* CdLi2SiS3Te in Cm: PBEsol+D3(BJ) direction-averaged hole mass m_h (harmonic mean) 0.969 m_0
* FeReGe in P6_3/mmc: PBEsol+DMFT largest persistent d-electron local moment in the paramagnet 0.936 Bohr magnetons, largest instantaneous d-electron local moment 1.956 Bohr magnetons, quasi-particle mass in units of the bare band mass 1.721
* CdH12TeO9 in R3, at 3 GPa: r²SCAN volume 8.8 A^3/atom
* W3Pd2 in I4/mmm: EAM (force field) volume 16.9 A^3/atom
* Pt5Nb3 in P4/mmm: GGA-PBEsol (remark: without LO-TO splitting) top zone-centre optical mode 248 1/cm
* Na8SF6 in R-3: GGA-PBEsol (remark: doubtful) direction-averaged hole mass m_h (harmonic mean) 8.004 m_0
* MoNbB2 in Amm2: RPA@PBEsol (remark: doubtful: it includes the strain energy of another functional's geometry) formation energy per atom -0.69 eV per atom
* GaTlRb2Cl6 in P4/mmm: r²SCAN mass density 3.580 g/cc, mean nearest-neighbour distance 2.787 Å, a-axis lattice constant 5.423 Å, unit-cell edge length c 10.37 Å, avg. NN distance at the Ga site (2 neighbors) 2.279 Å
* Nb2TiO6 in C2/c: MACE-MPA-0 (machine-learned potential) (remark: without LO-TO splitting) top zone-centre optical mode 567 1/cm
* C10H10FeN4O10 in P-1, at 3 GPa: r2SCAN+rVV10 longest center-to-vertex distance in the N coordination polyhedron 1.366 Å, volumetric change -12.19 %
* Cd3ZnS2Te2 in R3m: AM05 (remark: doubtful: it includes the strain energy of another functional's geometry) formation energy per atom -0.47 eV per atom
* ordered Cd0.5Hg0.5S in Pna2_1, +0.75% biaxial strain in the (001) plane: GGA-PBEsol elastic strain energy 0.831 meV atom⁻¹, half-trace of the in-plane stress tensor (compression negative) 0.708 GPa
* CdLi2SiTe4 in I-42m: r²SCAN K_0 30 GPa
* MoLaN3 in Ama2: r²SCAN threshold energy for strong absorption (10 per micrometer) 2.295 eV, reflectivity R(λ = 589 nm) 30.04 %, index of refraction n for 589 nm light 3.413, 589 nm extinction coefficient 0.203, index of refraction n for 193 nm light 2.171, 193 nm extinction coefficient 1.560
* PdNi6 in R-3m: r2SCAN-L density of states N(E) averaged over approximately E_F ± 0.2 eV 1.442 states/eV per atom, spin polarisation near the Fermi level -76.70 %, maximum spin magnetic moment on a single atom 0.738 Bohr magnetons
* GeSeTe, 2D slab, -0.5% biaxial strain in its plane: PBEsol+SOC density of states N(E) averaged over approximately E_F ± 0.2 eV 0.652 states/eV per atom
* Ge6H12N3OP in R3m: r2SCAN+D3(BJ) volume 13.3 A^3/atom
* Bi2MgTe4 in R-3m: PET-MAD-S 1.6+D3(BJ) (machine-learned potential) formation energy per atom -0.50 eV per atom
* Ga2IrBa in Cmcm: BEEF-vdW (remark: doubtful: it includes the strain energy of another functional's geometry) formation energy per atom -0.51 eV per atom
* Ag5V in P2/m: PBEsol+DMFT largest persistent d-electron local moment in the paramagnet 3.513 Bohr magnetons, largest instantaneous d-electron local moment 3.642 Bohr magnetons
* PbBi2FeO6 in R3, R3 order with 42% unlike pairs: GGA-PBEsol magnetic moment 0.20 μB per atom
* Pd5Pt2 in C2/m: r²SCAN a-axis lattice constant 8.763 Å, unit-cell edge length b 3.921 Å, unit-cell edge length c 6.188 Å, mass density 14.54 g/cc, mean nearest-neighbour distance 2.751 Å, conventional-cell β 97.87 degrees
* C14H16N2O6 in P-1: HSE06+D3(BJ) computed E_g^dir 2.691 eV
* Al4Ni5Ta in P4/mmm: MACE-MPA-0 (machine-learned potential) lowest zone-center optical phonon frequency (negative if imaginary) 63.75 1/cm